Computed values

Task: estimate the HSE06+D3(BJ) result for C₅H₁₀N₂O₅ (space group C2/c, monoclinic) (P = 1.5 GPa).
Answer: me* 5.06 m0

Task: estimate the TPSS result for SrO6Br2 (space group C2/c) (on the lattice of BaO6Br2) (remark: doubtful).
Answer: me* 1.50 m0

Task: estimate the HSE result for Al2 Li1 Nb1 O6 (space group R3, rhombohedral).
Answer: me* 2.43 m0

Task: estimate the GGA-PBEsol result for Sc2Al2B3N7 (space group Imm2).
Answer: me* 0.51 m0